With B2GP-PLYP-D3(BJ)//ωB97X-D3(BJ), we obtain for the AsH3⁺ + TiF4 + 2e⁻ fragmentation channel of gas-phase TiF4(AsH3) under electron impact (remark: not checked against measurements) a thermochemical threshold energy at 0 K of 9.85 eV.

With LDA on r2SCAN+rVV10 geometries, we obtain for a freestanding HfO2 membrane with (-111) faces and 8 cation layers, derived from the monoclinic P21/c polymorph (after adsorption of 4 H2O per 44 Å² on each of the two surfaces) (remark: not checked against measurements) an energy relative to the bulk monoclinic (P21/c) phase and free H2O at 0 K of -144.5 meV per cation.

With HSE06 on r2SCAN geometries, we obtain for an O atom (bonded to 2 In, 1 Ga and 1 Zn; 3.87 Å from the defect) at an O vacancy holding one H (charge -1; as H on metal; the missing O was bonded to 1 In, 1 Ga and 2 Zn; nearest metals Zn at 1.6 Å, Zn at 1.9 Å, Ga at 2.2 Å, In at 2.6 Å and Ga at 3.0 Å) in amorphous InGaZnO4 generated with a cooling rate of 3 K/ps (remark: such values missed their lab check; a learned potential made the glass; metals trap two of the electrons, and in HSE06 such forms are almost never as stable as charge +1) a quadrupole coupling C_Q of ¹⁷O of -2.59 MHz.

With r2SCAN + T-matrix and Boltzmann transport, we obtain for Ag_Mg in rocksalt MgO (-1 charge state, excluding phonon scattering by free carriers) (remark: this method missed its lab check on dopants that give free carriers; the defect's scattering is probably a little low) a lattice thermal conductivity at 300 K (1e17 defects/cm³) of 53.7 W/(m K), a lattice thermal conductivity at 300 K (1e18 defects/cm³) of 53.4 W/(m K), a lattice thermal conductivity at 300 K (1e19 defects/cm³) of 51.1 W/(m K), a lattice thermal conductivity at 300 K (1e20 defects/cm³) of 39.6 W/(m K) and a lattice thermal conductivity at 300 K (1e21 defects/cm³) of 17.4 W/(m K).

With r2SCAN-D4//ωB97X-D3(BJ), we obtain for the gas-phase electron-impact dissociative ionization PClBr2 + e⁻ → Br⁺ + PClBr + 2e⁻ (remark: not checked against measurements) a thermochemical threshold energy at 0 K of 14.41 eV.

Calculations on a Zn atom (neighbours O at 1.89, 1.97 and 2.07 Å; H at 1.62 Å; nearest metal Zn at 2.62 Å; 1.62 Å from the defect) at an O vacancy holding two H (charge 0; as two H on metals; the missing O was bonded to 2 In, 1 Ga and 1 Zn; nearest metals In at 2.1 Å, In at 2.1 Å, Ga at 2.3 Å, Zn at 2.8 Å and Ga at 3.3 Å) in amorphous mixed oxide of indium, gallium and zinc in the atomic proportions 3:1:2 with HSE06 on r2SCAN geometries (remark: such values missed their lab check; a learned potential made the glass; includes a lasting rearrangement of the glass) yield a quadrupole coupling C_Q of ⁶⁷Zn of 36.4 MHz and a field-gradient asymmetry η of 0.24.

With ωB97M-V//ωB97X-D3(BJ), we obtain for gaseous GaMe(NH2) (name: amido(methyl)gallium) a Ga 4p share of the orbital emptied by vertical ionization of 35 %, a Ga 4s share of the orbital emptied by vertical ionization of 30 %, a C 2p share of the orbital emptied by vertical ionization of 14 %, a H 1s share of the orbital emptied by vertical ionization of 5 %, a share of the orbital emptied by vertical ionization that lies outside the free atoms' occupied shells of 7 % and a root-mean-square radius of the orbital emptied by vertical ionization of 1.8 Å.

With HSE06, we obtain for an O vacancy holding one H (charge 0; as H on metal; the missing O was bonded to 4 Zn; nearest metals Zn at 1.8 Å, Zn at 1.8 Å, Zn at 2.2 Å, Zn at 2.7 Å and Zn at 3.3 Å) in amorphous Ga-Zn oxide (Ga:Zn = 1:5) (remark: not checked against measurements; a learned potential made the glass; it may ionize in a larger cell) an energy relative to the mean of the two neighbouring charge states (positive if this form is never stable) of 1.06 eV.

With ωB97M-V//r2SCAN+rVV10, we obtain for the reaction O-H* + SiH3Cl → O-SiH2Cl* + H2 on amorphous Al2O3 surface bearing 7.2 OH groups per nm² (lateral cell area: 1.11 nm²) (remark: r2SCAN+rVV10 missed its lab check on barriers; a higher saddle may lie on the way; one patch of a glass that a learned potential made; other bonds change too; the slab has a lower form) a transition-state energy (relative to the separated reactants) of 0.23 eV.

With RPBE//rev-vdW-DF2, we obtain for (CH3)3CN adlayer on the Mo(110) surface (simulation cell of 1.75 nm² in the surface plane) (remark: not checked against measurements) a mean formation energy per adsorbate (4.0 per nm², against CH4(g), NH3(g) and H2(g)) of 3.63 eV.

With PBE0-D3(BJ)//ωB97X-D3(BJ), we obtain for gaseous GeF4(OMe2) (name: (dimethyl ether)tetrafluorogermanium) (remark: not checked against measurements) a vertical ionization energy of 11.55 eV, an adiabatic ionization energy (the cation is in loosely held pieces) of 9.79 eV, an adiabatic electron affinity (the anion is in loosely held pieces) of 1.36 eV and an anion vertical detachment energy (the anion is in loosely held pieces) of 3.94 eV.

With LAK + Landauer transport, we obtain for Cl substituting for Sc at the Σ5 (310)[001] symmetric tilt grain boundary in L12 Al3Sc (solute coverage of 0.95 nm⁻²) (remark: the same calculation in r2SCAN missed its lab check on pure metals' clean boundaries; may not be converged) a specific resistance added to the clean boundary's of 0.26 fΩ m², a specific resistance of 2.07 fΩ m², a mean electron reflection probability of 54.5 % and a Landauer conductance per area of 0.2631 ×10¹⁵ S/m².

With r2SCAN, we obtain for an O atom (bonded to 2 In and 2 Zn; 3.88 Å from the defect) at interstitial H (charge -1; as a hydroxyl; nearest metals Zn at 2.4 Å, Zn at 2.4 Å, In at 2.7 Å, In at 2.7 Å and Ga at 2.7 Å) in amorphous mixed oxide of indium, gallium and zinc in the atomic proportions 5:1:3 (remark: such values missed their lab check; a learned potential made the glass; it may ionize in a larger cell; metals trap two of the electrons, and in HSE06 such forms are almost never as stable as charge +1) a quadrupole coupling C_Q of ¹⁷O of -2.21 MHz and a field-gradient asymmetry η of 0.62.

Calculations on the gas-phase dissociative electron attachment e⁻ + Hf(EtCp)(NMe2) → Hf(EtCp) + NMe2⁻ with r2SCAN-D4//ωB97X-D3(BJ) (remark: not checked against measurements) yield a thermochemical threshold energy at 0 K of 3.34 eV.

With scalar-relativistic LDA, we obtain for a two-atom system of uncharged Tc and La in free space (lowest state found, impact parameter b = 0, vs. Ecm) (remark: not checked against measurements) a distance of closest approach (at 1000 eV) of 0.711 Å and a distance of closest approach (at 3000 eV) of 0.515 Å.

With r2SCAN-D4//rev-vdW-DF2, we obtain for solid CH8BN (SMILES [BH3-][NH2+]C) (molecular crystal, space group Pnma, Z = 4) (remark: the same calculation in rev-vdW-DF2 missed its lab check on differences between like compounds; melting and decomposition are ignored) a log10 of the vapor pressure in Pa (25 °C) of -0.3, a log10 of the vapor pressure in Pa (50 °C) of 0.8, a log10 of the vapor pressure in Pa (100 °C) of 2.6, a log10 of the vapor pressure in Pa (150 °C) of 3.9 and a sublimation temperature at a vapor pressure of 1 Torr of 359 K.

Calculations on one Ar atom in a-BN with sp² hybridization (in a ring of 8 B and 8 N atoms at the bottleneck of a single cell, with a closest contact of 2.43 Å (Ar–B), centered 1.28 Å from the nearest atom in the unperturbed amorphous structure) with r2SCAN on r2SCAN+rVV10 geometries (remark: not checked against measurements; the glass is a bond-switching model; bonds of the glass change) yield a barrier to permeation (highest point of the easiest path through the glass, relative to the free gas) of 3.70 eV and a barrier to diffusion (highest point of the easiest path through the glass, relative to the lowest site) of 3.71 eV.

Calculations on HCOO on the (0001) surface of cobalt with rev-vdW-DF2 yield a shortest bond from adsorbate O to surface Co of 1.97 Å, a O-C bond length within the adsorbate of 1.27 Å and a C-H bond length within the adsorbate of 1.11 Å.

Calculations on SiCl3CH3 on the Si-terminated (10-12) surface of NbSi2 with detailed balance with unit sticking on rev-vdW-DF2 (remark: this method missed its lab check on binding energies) yield a log10 of the desorption rate constant in s⁻¹ (200 °C) of 12.1, a log10 of the desorption rate constant in s⁻¹ (300 °C) of 12.7 and a log10 of the desorption rate constant in s⁻¹ (400 °C) of 13.1.

Calculations on AlH2(SiH3)⁺ → SiH3⁺ + AlH2 (gas phase) with ωB97M-V//ωB97X-D3(BJ) (remark: not checked against measurements) yield a dissociation energy at 0 K of 2.06 eV.

Calculations on the reaction SiH2N(C(CH3)(NCH3))(CH3)* → SiHN(C(CH3)(NCH3))(CH3)* + H* on Sc/Si-terminated ScSi(010) (axes c < a < b) with rev-vdW-DF2 (remark: this method missed its lab check; the program warned about an electronic state; no saddle, as the path falls straight to the products) yield an energy of the proposed path's top above the adsorbed reactant of 0.44 eV.

With rev-vdW-DF2//r2SCAN+rVV10, we obtain for the reaction MoO2Cl2 → MoO2Cl* + Cl* at a full inhibitor layer of butylphosphonic acid (bound by BuPO3H2 → PC4H10O3* + ½ H2; 5.4 per nm²) on bare (110) face of tungsten (lateral cell area: 1.48 nm²) (remark: not checked against measurements; an inhibitor lifts off the surface, over an unknown barrier; from a constrained structure, not a true saddle; includes a rearrangement of the surface; the inhibitors move aside, over an unknown barrier; the top may be a constrained point on the way into the layer) a transition-state energy (relative to the separated reactants) of 0.64 eV.

Calculations on an antiparallel bilayer of HfSe2 midway between AbC AcB and AbC BaC stacking (sites lettered from the bottom, anions in capitals, doped by two symmetric gates, carriers at 300 K, atoms held fixed) with r2SCAN+rVV10 (remark: not checked against measurements) yield an electronic free energy relative to AbC AcB stacking with 3×10¹³ holes per cm² of 12.66 meV per unit cell, an electronic free energy relative to AbC AcB stacking with 1×10¹³ holes per cm² of 12.90 meV per unit cell, an electronic free energy relative to AbC AcB stacking with 0.3×10¹³ holes per cm² of 12.93 meV per unit cell, an electronic free energy relative to AbC AcB stacking with no carriers of 12.94 meV per unit cell, an electronic free energy relative to AbC AcB stacking with 0.3×10¹³ electrons per cm² of 12.95 meV per unit cell and an electronic free energy relative to AbC AcB stacking with 1×10¹³ electrons per cm² of 12.92 meV per unit cell.

Calculations on the reaction O-H* + GaMe3 → O-GaMe2* + CH4 (GaMe3 = trimethylgallium) on amorphous SiO2 with 4.1 OH per nm² (1.45 nm² cell) with HSE06-D3(BJ)//r2SCAN+rVV10 (remark: not checked against measurements; one patch of a glass that a learned potential made; the slab has a lower form) yield a reaction energy (from the separated reactants to the adsorbed products) of -1.73 eV, a reaction energy (from the separated reactants to the separated products) of -1.64 eV and a desorption energy of the gaseous product of 0.09 eV.